Calculated properties

With ωB97M-V//r2SCAN+rVV10, we obtain for the reaction SiMe3(NMe2) → SiMe3* + NMe2* (opening one of the surface's Si-O bonds; SiMe3(NMe2) = (dimethylamino)trimethylsilane) on α-cristobalite SiO2(101) surface with 4.9 Si-H groups per nm² (1.63 nm² periodic slab model) (remark: r2SCAN+rVV10 missed its lab check on barriers) a surface reaction barrier starting from the adsorbed state of 1.70 eV and an ETS relative to the separated reactants of 1.21 eV. With scalar-relativistic r2SCAN, we obtain for a single gas-phase pair of neutral Co and Lu atoms (unrestricted formalism, lowest electronic state obtained) a Nα − Nβ at R = 0.9 Å of 0.00, a Nα − Nβ at R = 1 Å of 0.00, a Nα − Nβ at R = 1.1 Å of 0.00, a Nα − Nβ at R = 1.2 Å of 0.00, a Nα − Nβ at R = 1.4 Å of 0.00 and a Nα − Nβ at R = 1.5 Å of 0.00.